First-principles data

## tetragonal NbV₂Ga₂ intermetallic (P4/mbm, tetragonal), point defect Fe(V), 1/12 substitution
PBEsol results
length of lattice vector a: 6.793 Å
unit cell dimension c: 3.150 Å
average distance from the dopant site to its 6 nearest neighbors: 2.485 Å
change in average atomic volume: -0.554 %